rhombohedral In2ScYN4 (No. 166); DFT-LDA (remark: doubtful: it includes the strain energy of another functional's geometry); formation energy: -1.31 eV per atom
monoclinic NbTa4TiC6 (No. 8), -4.5% [010] uniaxial strain; PET-OMAD-S (machine-learned potential); energy relative to the unstrained cell: 27.36 meV/atom; uniaxial stress, positive in tension: -18.72 GPa
rhombohedral SnPbBr4 (No. 166); r2SCAN+rVV10; mean electron effective mass: 0.45 electron masses
orthorhombic InRu6La2Si3 (No. 25), +3% [001] uniaxial strain; DFT (PBE); density of states within about 0.4 eV of the Fermi level: 0.802 states/eV per atom